Simulation summary

* α-GaGeTe, start: r²SCAN: GW (G0W0@r2SCAN) theoretical E_gap 1.10 eV
* RbAsF₆ (space group R3̄m, no. 166): r2SCAN+rVV10 formation energy from the elements -2.69 eV per atom